trigonal HfZr2N3 (space group P-3m1, No. 164) (uniaxial strain ∥ [11-20]: +1.2%) was studied in r2SCAN meta-GGA, where its D(E) averaged from about 0.4 eV below to about 0.4 eV above EF equals 0.315 states/eV per atom, its total energy per atom referenced to zero strain equals 1.779 meV/atom and its applied uniaxial stress (σ > 0 for tension) equals 4.276 GPa.

hexagonal MoReS4 (space group P-6m2, No. 187) was studied in PET-OMat-S (machine-learned potential) (remark: doubtful: it includes the strain energy of another functional's geometry), where its ΔHf equals -0.58 eV atom⁻¹.

Within DFT (PBE), rhombohedral GaBAs2 (space group R3m, No. 160) is found to have a volumetric mass density of 5.123 g/cm3, an average nearest-neighbour interatomic distance of 2.196 Å, a unit cell dimension a of 3.729 Å, a c of 18.60 Å and an average As-site bond length (first coordination sphere) of 2.260 Å.

Within DFT (PBEsol), tetragonal Pb2ZrSnO6 (space group P4mm, No. 99) (+1% isotropic strain within the (110) plane) is found to have a unit cell dimension a of 4.126 Å, a c of 8.377 Å, a volumetric mass density of 8.391 g/cm3, an average nearest-neighbour interatomic distance of 2.146 Å, a shortest Pb–X distance (X in the first shell) of 2.540 Å and a distance from Pb to its farthest first-shell neighbor of 2.581 Å.

Within DFT (PBEsol), monoclinic Au5Cu3Sn8 (space group P2/m, No. 10) is found to have a ΔHf of -0.17 eV atom⁻¹.

Within DFT (PBEsol), Al3Zn (space group Pm-3m) is found to have a volumetric mass density of 3.848 g/cm3, an average nearest-neighbour interatomic distance of 2.816 Å, a unit cell dimension a of 3.982 Å and a ⟨d⟩ from the Al site to its 12 NNs of 2.816 Å.

MnPtAgAl (space group F-43m) was studied in MACE-MPA-0 (machine-learned potential) (remark: without LO-TO splitting), where its highest-frequency Γ mode without LO–TO splitting equals 239 cm^-1.

Within DFT (PBE), rock-salt titanium carbide (space group Fm-3m, No. 225) (-0.75% isotropic strain within the (001) plane) is found to have a D(E) averaged from about 0.2 eV below to about 0.2 eV above EF of 0.149 states/eV per atom, a total energy per atom referenced to zero strain of 2.071 meV/atom and an average in-plane stress (tensile positive) of -4.490 GPa.

Within GFN1-xTB (tight binding), rock-salt vanadium carbide (space group Fm-3m, No. 225) is found to have a polycrystalline longitudinal sound velocity of 7.859 km/s, a transverse acoustic velocity vT in polycrystalline form of 4.398 km/s and a Debye temperature from elastic constants of 707.1 K.

orthorhombic Sr2ZrO4 (space group Pbam, No. 55) (+0.5% isotropic strain within the (010) plane) was studied in DFT (PBE), where its me* equals 0.72 m₀.

Within DFT (PBE), Na2SnPbI6 (space group P4/m) is found to have a me* of 0.15 m₀.

Within DFT (PBE), IrCo (space group P63/mmc) (+3.6% biaxial strain in the (0001) plane, other dimensions held) (remark: not the ground state) is found to have a total magnetic moment per atom of 1.05 Bohr magnetons per atom.

trigonal WReS2Se2 (space group P3m1, No. 156) was studied in DFT-LDA (remark: doubtful: it includes the strain energy of another functional's geometry), where its ΔHf equals -0.56 eV atom⁻¹.

orthorhombic LaNiIn2 (space group Cmmm, No. 65) was studied in r2SCAN+rVV10 (remark: doubtful: it includes the strain energy of another functional's geometry), where its ΔHf equals -0.53 eV atom⁻¹.

Within MACE-MPA-0 (machine-learned potential), cubic ordered Si0.5Sn0.5 (space group Fm-3m, No. 225) is found to have a relative energy vs. the C222 polymorph of 19.87 meV/atom.

hexagonal Ca5ZnO6 (space group P-6m2, No. 187) (+3% equibiaxial strain in (0001), other strain components zero) was studied in r2SCAN meta-GGA, where its harmonic mean of the directional hole effective masses equals 3.455 m₀, its total energy per atom referenced to zero strain equals 16.56 meV/atom and its average in-plane stress (tensile positive) equals 5.450 GPa.